Computed values

| Compound | Space group | Method | Result |
|---|---|---|---|
| cesium vanadium tungsten oxide (Cs₂VW₃O₁₂) | #166 | r2SCAN+U | electron effective mass in the ab plane 2.8 m₀; m_e*[001] 1.2 m₀ |
| Cs₃KAs₂O₅ | #8 | r2SCAN meta-GGA | electron effective mass m* along a direction tilted 11° from the reciprocal axis a* 0.63 m₀; electron effective mass along the b axis 1.1 m₀; electron mass 11° off the c-axis 5.1 m₀ |
| CaCuSi₄O₁₀ | #130 | r2SCAN meta-GGA | electron effective mass in the ab plane 39 m₀ |
| rubidium mercury palladium fluoride (RbHgPdF₆) | #5 | r2SCAN meta-GGA | effective electron mass at 2° to the [101] direction 18 m₀; electron effective mass along the b axis 47 m₀ |
| lithium plutonium bromide (LiPuBr₅) | #15 | r2SCAN+rVV10 | electron effective mass m* along a direction tilted 10° from the reciprocal axis a* 10 m₀; electron mass 10° off the c-axis 15 m₀; electron effective mass along the b axis 19 m₀ |
| FeS₂O₆ | #2 | r2SCAN+U | effective electron mass at 8° to the [111] direction 5.7 m₀; effective electron mass at 15° to the [1−11] direction 7.1 m₀; effective electron mass at 19° to the [10−1] direction 23 m₀ |
| C₁₂H₉BrO | #9 | r2SCAN+rVV10 | electron mass 3° off the c-axis 1.5 m₀; electron effective mass along the b axis 1.7 m₀; electron effective mass m* along a direction tilted 3° from the reciprocal axis a* 7.9 m₀ |
| Ba₂Pb(OH)₆ | #148 | r2SCAN+rVV10 | electron effective mass in the ab plane 1.7 m₀; m_e*[001] 3.1 m₀ |
| C₃₆H₁₆F₁₀O₂ | #2 | r2SCAN+rVV10 | electron effective mass m* along a direction tilted 30° from the reciprocal axis a* 0.43 m₀; effective electron mass at 14° to the [1−1−1] direction 4.2 m₀; effective electron mass at 23° to the [01−1] direction 35 m₀ |
| NiFe(PO₄)₂ | #146 | r2SCAN+U | electron effective mass in the ab plane 5.5 m₀ |
| CaNd₂Po₄ | #10 | r2SCAN+rVV10 | electron effective mass along the b axis 0.23 m₀; electron effective mass along [101] 0.28 m₀; electron effective mass along [10−1] 1.9 m₀ |
| lutetium molybdenum oxide (Lu₂MoO₆) | #142 | r2SCAN meta-GGA | electron effective mass in the ab plane 4.8 m₀; m_e*[001] 7.8 m₀ |
| calcium platinum oxide (CaPtO₃) | #148 | r2SCAN meta-GGA | electron effective mass in the ab plane 2.6 m₀; m_e*[001] 23 m₀ |
| barium strontium tin oxide (BaSr₂Sn₃O₉) | #5 | r2SCAN meta-GGA | effective electron mass at 5° to the [10−1] direction 0.28 m₀; electron mass transverse to that direction 0.32 m₀ |
| strontium protactinium plutonium oxide (SrPa₂PuO₈) | #119 | r2SCAN meta-GGA | electron effective mass in the ab plane 6.1 m₀; m_e*[001] 5.1 m₀ |
| C₁₇H₁₂BrFN₂O₂ | #2 | r2SCAN+rVV10 | electron effective mass in a direction tilted 19 degrees from the a axis 2.2 m₀; electron effective mass at 20° from the normal to the ac plane 3.7 m₀ |
| C₃H₆ClNO | #14 | r2SCAN+rVV10 | electron effective mass m* along a direction tilted 10° from the reciprocal axis a* 1.4 m₀; electron mass 10° off the c-axis 3.6 m₀; electron effective mass along the b axis 5.7 m₀ |
| sodium nickel palladium oxide (Na₃NiPd₃O₈) | #12 | r2SCAN+U | effective electron mass at 5° to the [10−1] direction 1.1 m₀; electron effective mass along the b axis 1.5 m₀; electron effective mass at 26° from the normal to the ab plane 1.6 m₀ |
| C₄H₆N₄O₃S₂ | #2 | r2SCAN+rVV10 | effective electron mass at 14° to the [1−10] direction 2.2 m₀; effective electron mass at 16° to the [110] direction 2.8 m₀; electron effective mass at 5° from the normal to the ab plane 13 m₀ |
| Ho(SeO₃)F | #14 | r2SCAN meta-GGA | electron effective mass m* along a direction tilted 7° from the reciprocal axis a* 1.0 m₀; electron effective mass along the b axis 1.7 m₀; electron mass 7° off the c-axis 3.9 m₀ |
| calcium aluminum titanium oxide (CaAl₂TiO₆) | #15 | r2SCAN meta-GGA | electron effective mass m* along a direction tilted 16° from the reciprocal axis a* 11 m₀ |
| Mo₂OCl₈ | #12 | r2SCAN+U+rVV10 | electron effective mass in a direction tilted 3 degrees from the a axis 2.2 m₀; electron effective mass along the b axis 3.1 m₀; electron effective mass at 3° from the normal to the ab plane 14 m₀ |
| pyrargyrite (Ag₃SbS₃) | - | r2SCAN meta-GGA | electron effective mass in the ab plane 0.46 m₀; m_e*[001] 0.43 m₀ |
| Ca₂SiS₄ | #4 | r2SCAN meta-GGA | electron mass 5° off the c-axis 0.42 m₀; electron effective mass m* along a direction tilted 5° from the reciprocal axis a* 1.0 m₀; electron effective mass along the b axis 1.4 m₀ |